DFT results

| formula | symmetry | functional | remark | E_f [eV atom⁻¹] |
|---|---|---|---|---|
| monoclinic ordered Ba0.75Sr0.25C2 | C2, no. 5 | optB88-vdW | doubtful: it includes the strain energy of another functional's geometry | -0.18 |
| Ti2AlSiGe | Imm2 | HSE06 hybrid DFT | - | -0.52 |